Calculated properties

formula  space group  system  functional  remark  result
Hf2ON2  P1  -  r²SCAN + SOC  -  energy separation of the spin-split valence bands 20 meV; spin-orbit-induced spin splitting in the conduction band 0.00 meV; CB spin-splitting coefficient α 0.08 eV Å
La4SbTeS2  Imma  -  r²SCAN+rVV10  -  La 5d orbital occupancy per atom 2.1; La 4f orbital occupancy per atom 0.2; centre of gravity of the occupied La 4f states with respect to the Fermi energy -2.21 eV; Sb 5s orbital occupancy per atom 1.5; centre of gravity of the occupied Sb 5s states with respect to the Fermi energy -9.19 eV; Sb 5p orbital occupancy per atom 3.7
Ta$_2$VC$_3$  C2/m, No. 12  -  r²SCAN  metallic, and in good metals electrons carry most of the heat  B/G 1.35; speed of longitudinal sound waves 7.06 km/s; v$_t$ 4.31 km/s; average sound velocity 4.76 km/s; Debye temperature T$_D$ 647 K; κ$_{min}$ 1.8 W m-1 K-1
Bi$_2$CuIrO$_6$  P2$_1$/c, No. 14  -  r²SCAN  -  magnitude of the Cu spin magnetic moment with spin-orbit coupling 0.46 Bohr magnetons
FrGa3Cl8  C2/m  -  HSE06  -  calculated bandgap energy 5.06 eV
MgAg5Zn2Ga  Cmc21  -  r²SCAN  -  average volume of magnesium atoms by Bader partitioning 6.5 Å³; average volume of silver atoms by Bader partitioning 19.2 Å³; average volume of zinc atoms by Bader partitioning 15.8 Å³; average volume of gallium atoms by Bader partitioning 18.1 Å³
LaMg$_5$Ni$_2$  Immm, No. 71  -  r²SCAN  -  C44 18.3 GPa; C55 15.7 GPa; C66 44.2 GPa
arsenopyrite-type rhodium diantimonide  -  -  r²SCAN shifted to the HSE06 gap + SOC  -  RI (long-wavelength limit) 5.30; high-frequency dielectric constant 28.1; refractive index at a wavelength of 589 nm 5.07; long-wavelength Δn 0.208; refractive-index anisotropy at 589 nm 0.485; direct absorption onset at α = 1 μm⁻¹ 0.65 eV
CsDyCdTe$_3$  Cmcm, No. 63  -  r²SCAN+rVV10  -  EFG V$_{zz}$ (Cs) 3.21 ×10²¹ V/m²; EFG asymmetry parameter η at the Cs site 0.23; magnitude of the Cs quadrupole coupling constant 0.266 MHz; maximum cesium nuclear quadrupole resonance (NQR) frequency 0.057 MHz; EFG V$_{zz}$ (Cd) -5.04 ×10²¹ V/m²; EFG asymmetry parameter η at the Cd site 0.42
Zr6CrRu5  Immm  -  r²SCAN  -  mean net atomic charge of Zr from Bader analysis 1.46 e; mean net atomic charge of Cr from Bader analysis -0.40 e; mean net atomic charge of Ru from Bader analysis -1.67 e
CsPdUS$_3$  Cmcm, No. 63  -  r²SCAN+rVV10  -  a-axis electron effective mass 2.6 m_0; effective electron mass in the c direction 27 m_0; conduction-band effective mass along b 41 m_0
Na$_4$YNp$_3$Se$_8$  R-3m, No. 166  -  r²SCAN+rVV10  -  saturation magnetisation μ_0M_s 0.33 T
monoclinic LuAM  -  -  r²SCAN  -  C44 72.9 GPa; C55 76.1 GPa; C66 75.8 GPa; C15 10.5 GPa; C25 -3.4 GPa; C35 5.6 GPa
Mo2Pd5Pt5  C2/m  -  r²SCAN  -  average volume of molybdenum atoms by Bader partitioning 12.5 Å³; average volume of palladium atoms by Bader partitioning 14.5 Å³; average volume of platinum atoms by Bader partitioning 16.6 Å³
C$_{12}$H$_{12}$N$_4$O$_8$P$_2$Zn$_2$  P2$_1$/c, No. 14  -  r²SCAN+rVV10  -  energy above the hull (EAH) 175 meV per atom; E$_{coh}$ per atom 5.01 eV per atom; crystallographic density D$_x$ 2.29 g/cc
MoMn$_4$Ir  F-43m, No. 216  -  r²SCAN  -  color coordinate L* 83; redness (a*) 0.00; yellowness (b*) 2; C* value in CIELAB color space 2
HfZr2  P-62m  -  r²SCAN  -  imaginary dielectric function ε$_2$ (interband only) at 3 eV 18; imaginary dielectric function ε$_2$ (interband only) at 5 eV 7.7
Zr$_2$Ti$_2$N$_3$  C2/m, No. 12  -  r²SCAN  -  C44 138 GPa; C55 113 GPa; C66 163 GPa; C15 37.1 GPa; C25 -13.9 GPa; C35 2.4 GPa
Mg$_3$Pt$_2$Ge$_2$  Pbcm, No. 57  -  r²SCAN  -  Pt 5d PDOS at E$_F$ (states/eV/Pt atom) 0.13; Ge 4s PDOS at E$_F$ (states/eV/Ge atom) 0.030; Ge 4p PDOS at E$_F$ (states/eV/Ge atom) 0.29
NaMgScBr6  P-31c  -  r²SCAN+rVV10  -  electron band mass 11.00 m_0
LaInGa  Imma, No. 74  -  r²SCAN  -  reflectance at 450 nm 48 %; reflectance at 550 nm 44 %; reflectance at 633 nm 45 %; reflectance at 650 nm 46 %
K$_3$Sc(PO$_4$)$_2$  P-3, No. 147  -  r²SCAN  -  electron effective mass m$_n$* (density of states) 3.1 m_0; effective conduction band density of states (300 K) 1.3e+20 cm⁻³; splitting between the lowest and second-lowest conduction bands 0.10 eV; effective mass (holes) 7.2 m_0; m*$_{DOS}$,h 18 m_0; hole effective density of states (Nv) at room temperature 1.9e+21 cm⁻³
NaCuMgS2  P2/c  -  r²SCAN  -  effective hole mass 6° away from the [101] direction 0.99 m_0; b-axis hole mass m$_h$,b 1.5 m_0; effective hole mass 7° away from the [10−1] direction 2.9 m_0
SrNiTi(PO$_4$)$_3$  R3, No. 146  -  r²SCAN+U  -  mean atomic volume 12.5 Å3/atom
Sb$_2$S$_3$ (antimony(III) sulfide)  P2$_1$/c, No. 14  -  r²SCAN+rVV10  -  C11 23.4 GPa; C12 5.5 GPa; C13 17.1 GPa; C22 30.3 GPa; C23 12.5 GPa; C33 92.9 GPa
K$_4$OsO$_5$  C2, No. 5  -  r²SCAN  -  magnitude of the Os spin magnetic moment with spin-orbit coupling 0.72 Bohr magnetons
LuCoGe  Pnma, No. 62  -  r²SCAN  -  average volume of lutetium atoms by Bader partitioning 14.4 Å³; average volume of cobalt atoms by Bader partitioning 15.4 Å³; average volume of germanium atoms by Bader partitioning 20.3 Å³
Hf$_4$CoP  P4/mcc, No. 124  -  r²SCAN  metallic, and in good metals electrons carry most of the heat  B/G 2.58; speed of longitudinal sound waves 4.20 km/s; v$_t$ 2.12 km/s; average sound velocity 2.38 km/s; Debye temperature T$_D$ 271 K; κ$_{min}$ 0.69 W m-1 K-1
TlF$_3$ (thallium trifluoride)  Im-3, No. 204  -  HSE06  -  calculated bandgap energy 3.29 eV
K$_6$H$_2$Cl$_3$F  C2/m, No. 12  -  r²SCAN+rVV10  -  EFG V$_{zz}$ (H) -0.026 ×10²¹ V/m²; EFG asymmetry parameter η at the H site 0.17; magnitude of the H quadrupole coupling constant 0.0018 MHz; maximum hydrogen nuclear quadrupole resonance (NQR) frequency 0.0014 MHz; EFG V$_{zz}$ (F) -0.49 ×10²¹ V/m²; EFG asymmetry parameter η at the F site 0.90
L12 Pd$_3$Au  -  197Au Mössbauer effect  r²SCAN  -  electric quadrupole splitting at the gold nucleus 0.00 mm/s
BaSnO$_2$  P2$_1$/c, No. 14  -  r²SCAN  -  average volume of barium atoms by Bader partitioning 24.7 Å³; average volume of tin atoms by Bader partitioning 23.2 Å³; average volume of oxygen atoms by Bader partitioning 15.7 Å³